Q: What does r2SCAN give for tetragonal cesium gold hydride Cs2AuH5 (I4mm)?
A: The directionally averaged hole effective mass (harmonic mean) is 1.468 m0.

Task: estimate the sX-LDA result for the monoclinic ordered Mg0.5Hg0.5S(010) surface (Cm) (4.1 Å film).
Answer: calculated band gap 2.85 eV

Task: estimate the PBEsol result for Br on the O site (Br_O) (site 2 of 2) in orthorhombic barium strontium oxide Ba2SrO3 (Immm) (6.67% Br).
Answer: calculated max. energy gap near E_F 2.103 eV and calculated ε(lowest unoccupied) − ε(highest occupied) 0.000 eV

Q: What does r2SCAN give for V substituting for Ge in post-perovskite MgGeO3 (Cmcm) (1 in 6)?
A: The length of lattice vector a is 2.818 Å, the unit-cell parameter b is 9.330 Å, the unit-cell edge length c is 6.954 Å, the doped-site bond distance d_avg, averaged over the 6 nearest neighbours is 1.933 Å and the volume change per atom is 0.490 %.

Q: What does PBEsol give for BaZnSeS (P2/m)?
A: The average nearest-neighbor distance around Se (CN = 2) is 2.488 Å and the average nearest-neighbor distance around S (CN = 2) is 2.357 Å.

Q: What does r2SCAN+rVV10 give for monoclinic ScBiSb2Se6 (Cm)?
A: The directionally averaged hole effective mass (harmonic mean) is 0.518 m0.

Task: estimate the r2SCAN result for monoclinic lithium zinc cadmium nitride Li8ZnCdN4 (P2/m).
Answer: CBM effective mass 0.59 m0

Q: What does TM give for Ra2SrPo3 (P-3m1) (remark: doubtful: it includes the strain energy of another functional's geometry)?
A: The formation energy from the elements is -1.50 eV atom⁻¹.

Task: estimate the HSE06 result for Ge substituting for Sb in SrCu2SnSb2 (P-3m1) (1 in 8).
Answer: density of states within about 0.4 eV of the Fermi energy 0.194 states/eV per atom

Q: What does r2SCAN give for the orthorhombic Ag2GeSTe2(100) surface (Cmc21) (19.5 Å film)?
A: The conduction band minimum below the vacuum level is 4.57 eV.

Task: estimate the HSE06 result for a neutral S vacancy (V_S) (site 1 of 4) in monoclinic Cd4HgS4Se (Cm) (30-atom cell).
Answer: calculated max. energy gap near E_F 1.392 eV and calculated ε(lowest unoccupied) − ε(highest occupied) 1.392 eV

Task: estimate the r2SCAN+SOC result for the (010) surface of Ca3Pd2Au (Cmmm) (7.4 Å film).
Answer: surface energy γ 0.82 J/m2